First-principles data

When MoOCl2F2 + HF → MoOClF3 + HCl (gas-phase protonolysis) is calculated with transition-state theory with Eckart tunneling on ωB97M-V//ωB97X-D3(BJ) (remark: this method missed its lab check on rates), the log10 of the reaction probability per collision (100 °C, high-pressure limit) is -7.4, the log10 of the reaction probability per collision (200 °C, high-pressure limit) is -6.8, the log10 of the reaction probability per collision (300 °C, high-pressure limit) is -6.3 and the log10 of the reaction probability per collision (400 °C, high-pressure limit) is -6.0.
When the gas-phase ligand exchange MoH2(EtCp)2 + Al(CH3)3 → MoH(EtCp)2(CH3) + AlH(CH3)2 is calculated with transition-state theory with Eckart tunneling on ωB97M-V//ωB97X-D3(BJ) (remark: not checked against measurements), the log10 of the reaction probability per collision (100 °C, high-pressure limit) is -26.9, the log10 of the reaction probability per collision (200 °C, high-pressure limit) is -22.6, the log10 of the reaction probability per collision (300 °C, high-pressure limit) is -19.8 and the log10 of the reaction probability per collision (400 °C, high-pressure limit) is -17.8.
When Pt(acac)2 + SiH2I2 → Pt(acac)I + SiH2IOC(CH3)(CHC(CH3)(O)) (gas phase) (acac: acetylacetonate) is calculated with transition-state theory with Eckart tunneling on ωB97M-V//ωB97X-D3(BJ) (remark: not checked against measurements; a lower saddle may exist; the pair may be trapped as a complex), the log10 of the reaction probability per collision (100 °C, high-pressure limit) is -20.3, the log10 of the reaction probability per collision (200 °C, high-pressure limit) is -17.2, the log10 of the reaction probability per collision (300 °C, high-pressure limit) is -15.2 and the log10 of the reaction probability per collision (400 °C, high-pressure limit) is -13.8.
We ran transition-state theory with Eckart tunneling on ωB97M-V//ωB97X-D3(BJ) on the gas-phase oxidative addition PtCl2(CO)2 + HBr → PtHBrCl2(CO)2 (remark: this method missed its lab check on rates; may be far slower at low pressure) and found that its log10 of the reaction probability per collision (100 °C, high-pressure limit) is -27.0, its log10 of the reaction probability per collision (200 °C, high-pressure limit) is -22.2, its log10 of the reaction probability per collision (300 °C, high-pressure limit) is -19.0 and its log10 of the reaction probability per collision (400 °C, high-pressure limit) is -16.8.
We ran transition-state theory with Eckart tunneling on ωB97M-V//ωB97X-D3(BJ) on the gas-phase oxidative addition Rh(CH2CHCH2)(CO)2 + N2H4 → Rh(CH2CHCH2)(NH2)2(CO)2 (remark: this method missed its lab check on rates; spin-contaminated; may be far slower at low pressure) and found that its log10 of the reaction probability per collision (100 °C, high-pressure limit) is -34.4, its log10 of the reaction probability per collision (200 °C, high-pressure limit) is -28.2, its log10 of the reaction probability per collision (300 °C, high-pressure limit) is -24.2 and its log10 of the reaction probability per collision (400 °C, high-pressure limit) is -21.3.
We ran transition-state theory with Eckart tunneling on ωB97M-V//ωB97X-D3(BJ) on the gas-phase ligand-exchange reaction TiI4 + In(CH3)3 → Ti(CH3)I3 + In(CH3)2I (remark: not checked against measurements; part of the path wasn't followed, so the barrier may be higher) and found that its log10 of the reaction probability per collision (100 °C, high-pressure limit) is -7.5, its log10 of the reaction probability per collision (200 °C, high-pressure limit) is -7.2, its log10 of the reaction probability per collision (300 °C, high-pressure limit) is -6.9 and its log10 of the reaction probability per collision (400 °C, high-pressure limit) is -6.7.
We ran transition-state theory with Eckart tunneling on ωB97M-V//ωB97X-D3(BJ) on the gas-phase insertion SiH(CH3)3 + SiCl2 → CH3SiH(CH3)SiCl2CH3 (remark: this method missed its lab check on rates; may be far slower at low pressure) and found that its log10 of the reaction probability per collision (100 °C, high-pressure limit) is -21.1, its log10 of the reaction probability per collision (200 °C, high-pressure limit) is -17.9, its log10 of the reaction probability per collision (300 °C, high-pressure limit) is -15.8 and its log10 of the reaction probability per collision (400 °C, high-pressure limit) is -14.3.
We ran transition-state theory with Eckart tunneling on ωB97M-V//ωB97X-D3(BJ) on the gas-phase ligand exchange MoH2(EtCp)2 + SiH3N(CH3)2 → MoH(N(CH3)2)(EtCp)2 + SiH4 (remark: not checked against measurements; part of the path wasn't followed, so the barrier may be higher) and found that its log10 of the reaction probability per collision (100 °C, high-pressure limit) is -38.7, its log10 of the reaction probability per collision (200 °C, high-pressure limit) is -32.2, its log10 of the reaction probability per collision (300 °C, high-pressure limit) is -28.0 and its log10 of the reaction probability per collision (400 °C, high-pressure limit) is -25.0.
When vapor-phase SiHCl insertion into a bond of WF6 producing W(SiHClF)F5 is calculated with transition-state theory with Eckart tunneling on ωB97M-V//ωB97X-D3(BJ) (remark: this method missed its lab check on rates; may be far slower at low pressure), the log10 of the reaction probability per collision (100 °C, high-pressure limit) is -8.1, the log10 of the reaction probability per collision (200 °C, high-pressure limit) is -7.3, the log10 of the reaction probability per collision (300 °C, high-pressure limit) is -6.8 and the log10 of the reaction probability per collision (400 °C, high-pressure limit) is -6.4.
We ran transition-state theory with Eckart tunneling on ωB97M-V//ωB97X-D3(BJ) on WO2Cl2 + GeH3 → WO2Cl + GeH3Cl (abstraction, gas phase) (remark: not checked against measurements; strong spin-orbit coupling is left out) and found that its log10 of the reaction probability per collision (100 °C, high-pressure limit) is -6.1, its log10 of the reaction probability per collision (200 °C, high-pressure limit) is -5.7, its log10 of the reaction probability per collision (300 °C, high-pressure limit) is -5.4 and its log10 of the reaction probability per collision (400 °C, high-pressure limit) is -5.2.
When the gas-phase reaction between RuOF4 and HF yielding the addition product Ru(OH)F5 is calculated with transition-state theory with Eckart tunneling on ωB97M-V//ωB97X-D3(BJ) (remark: not checked against measurements; spin-contaminated; needs a change of spin, so may be far slower; another path, which needs no crossing of spins, may set the rate; may be far slower at low pressure), the log10 of the reaction probability per collision (100 °C, triplet path, high-pressure limit) is -20.5, the log10 of the reaction probability per collision (200 °C, triplet path, high-pressure limit) is -16.8, the log10 of the reaction probability per collision (300 °C, triplet path, high-pressure limit) is -14.4 and the log10 of the reaction probability per collision (400 °C, triplet path, high-pressure limit) is -12.6.
We ran transition-state theory with Eckart tunneling on ωB97M-V//ωB97X-D3(BJ) on the gas-phase abstraction Ta(N(CH3)2)5 + CH3 → Ta(CH3NCH2)(N(CH3)2)4 + CH4 (remark: not checked against measurements) and found that its log10 of the reaction probability per collision (100 °C, high-pressure limit) is -8.1, its log10 of the reaction probability per collision (200 °C, high-pressure limit) is -7.3, its log10 of the reaction probability per collision (300 °C, high-pressure limit) is -6.7 and its log10 of the reaction probability per collision (400 °C, high-pressure limit) is -6.3.
We ran transition-state theory with Eckart tunneling on ωB97M-V//ωB97X-D3(BJ) on the gas-phase ligand-exchange reaction B(CH3)3 + SiCl(CH3)3 → BCl(CH3)2 + Si(CH3)4 (remark: not checked against measurements) and found that its log10 of the reaction probability per collision (100 °C, high-pressure limit) is -32.1, its log10 of the reaction probability per collision (200 °C, high-pressure limit) is -26.6, its log10 of the reaction probability per collision (300 °C, high-pressure limit) is -23.1 and its log10 of the reaction probability per collision (400 °C, high-pressure limit) is -20.5.
We ran transition-state theory with Eckart tunneling on ωB97M-V//ωB97X-D3(BJ) on the gas-phase abstraction Rh(Me-amd)(CO)2 + Cl → Rh(CH3NC(CH3)NCH2)(CO)2 + HCl (Me-amd: N,N'-dimethylacetamidinate) (remark: not checked against measurements; in ωB97M-V at 300 °C it's limited by collisions, so only an upper bound; overstated, as the saddle lies below the reactants) and found that its log10 of the reaction probability per collision (100 °C, high-pressure limit) is 0.0, its log10 of the reaction probability per collision (200 °C, high-pressure limit) is 0.0, its log10 of the reaction probability per collision (300 °C, high-pressure limit) is 0.0 and its log10 of the reaction probability per collision (400 °C, high-pressure limit) is -0.1.
When Sn(CH3)4 + HCl → Sn(CH3)3Cl + CH4 (gas-phase protonolysis) is calculated with transition-state theory with Eckart tunneling on ωB97M-V//ωB97X-D3(BJ) (remark: this method missed its lab check on rates), the log10 of the reaction probability per collision (100 °C, high-pressure limit) is -15.5, the log10 of the reaction probability per collision (200 °C, high-pressure limit) is -13.0, the log10 of the reaction probability per collision (300 °C, high-pressure limit) is -11.3 and the log10 of the reaction probability per collision (400 °C, high-pressure limit) is -10.1.
When WCl4I + HI → WCl3I2 + HCl (gas-phase protonolysis) is calculated with transition-state theory with Eckart tunneling on ωB97M-V//ωB97X-D3(BJ) (remark: this method missed its lab check on rates; strong spin-orbit coupling is left out), the log10 of the reaction probability per collision (100 °C, high-pressure limit) is -8.1, the log10 of the reaction probability per collision (200 °C, high-pressure limit) is -7.3, the log10 of the reaction probability per collision (300 °C, high-pressure limit) is -6.7 and the log10 of the reaction probability per collision (400 °C, high-pressure limit) is -6.3.
When the gas-phase protolysis SiHCl2NH2 + NH3 → SiCl2(NH2)2 + H2 is calculated with transition-state theory with Eckart tunneling on ωB97M-V//ωB97X-D3(BJ) (remark: this method missed its lab check on rates), the log10 of the reaction probability per collision (100 °C, high-pressure limit) is -22.6, the log10 of the reaction probability per collision (200 °C, high-pressure limit) is -19.1, the log10 of the reaction probability per collision (300 °C, high-pressure limit) is -16.7 and the log10 of the reaction probability per collision (400 °C, high-pressure limit) is -15.0.
We ran transition-state theory with Eckart tunneling on ωB97M-V//ωB97X-D3(BJ) on the gas-phase ligand-exchange reaction NbH3F2 + SiH4 → NbH4F + SiH3F (remark: not checked against measurements) and found that its log10 of the reaction probability per collision (100 °C, high-pressure limit) is -17.1, its log10 of the reaction probability per collision (200 °C, high-pressure limit) is -14.4, its log10 of the reaction probability per collision (300 °C, high-pressure limit) is -12.6 and its log10 of the reaction probability per collision (400 °C, high-pressure limit) is -11.4.
When the gas-phase ligand-exchange reaction PtCl2(CO)2 + Al(C2H5)3 → Pt(C2H5)Cl(CO)2 + Al(C2H5)2Cl is calculated with transition-state theory with Eckart tunneling on ωB97M-V//ωB97X-D3(BJ) (remark: not checked against measurements; overstated, as the saddle lies below the reactants), the log10 of the reaction probability per collision (100 °C, high-pressure limit) is -6.1, the log10 of the reaction probability per collision (200 °C, high-pressure limit) is -6.3, the log10 of the reaction probability per collision (300 °C, high-pressure limit) is -6.3 and the log10 of the reaction probability per collision (400 °C, high-pressure limit) is -6.4.
When SiH2I2 + (CH3)3CNH2 → SiH2INHC(CH3)3 + HI (gas-phase protonolysis) is calculated with transition-state theory with Eckart tunneling on ωB97M-V//ωB97X-D3(BJ) (remark: this method missed its lab check on rates), the log10 of the reaction probability per collision (100 °C, high-pressure limit) is -6.1, the log10 of the reaction probability per collision (200 °C, high-pressure limit) is -6.1, the log10 of the reaction probability per collision (300 °C, high-pressure limit) is -6.1 and the log10 of the reaction probability per collision (400 °C, high-pressure limit) is -6.1.